First-principles data

We ran r2SCAN+D3(BJ) on orthorhombic Sb₂Se₃ (space group Pnma) and found that its calculated VBM–CBM gap is 0.97 eV. In the lab, Sb2Se3 (Pnma) shows a band gap of 1.2 eV (orthorhombic, 0 K, approximate).